DFT results

At the PBE+D3(BJ) level, In2AlAs3 (I-4m2) shows a Debye temperature (elastic) of 271.1 K.
At the DFT (PBEsol) level, AgRu3 (Pm-3m) shows a Debye temperature (elastic) of 434.4 K.
At the EAM (force field) level, α-Al shows a Debye temperature (elastic) of 432.3 K. Measurements on it find a Debye temperature of 395 K (approximate value).
According to PET-OMat-S (machine-learned potential), Al5NP3As (Imm2) has a Debye temperature (elastic) of 521.1 K.
At the DFT (PBEsol) level, SiGeO4 (Cmmm) shows a Debye temperature (elastic) of 905.4 K.
At the DFT (PBEsol) level, Zn4TeSe2S (P-42m) shows a Debye temperature (elastic) of 272.6 K.
According to DFT (PBE), rock-salt NaBr has a Debye temperature (elastic) of 207.6 K. Experimentally, NaBr (Fm-3m) has a Debye temperature of 224 K (calorimetric, from low-temperature T^3 dependence).
According to DFT (PBEsol), CuAu-ordered InGaSb2 (remark: doubtful: the k-mesh, or the interpolation on it, may be too coarse) has a Debye temperature (elastic) of 200.3 K.
At the PET-OMat-S+D3(BJ) (machine-learned potential) level, InGa5Al2Sb8 (Cm) shows a Debye temperature (elastic) of 239.8 K.
At the DFT (r2SCAN) level, ZnScAlO4 (Imma) (lattice parameters set to ZnGaAlO4 values) shows a Debye temperature (elastic) of 673.0 K.
According to PET-OMAD-S (machine-learned potential), Sn2Si3Ge5 (R3m) has a Debye temperature (elastic) of 292.1 K.
According to GFN1-xTB (tight binding), Al6P5As (Cm) has a Debye temperature (elastic) of 454.2 K.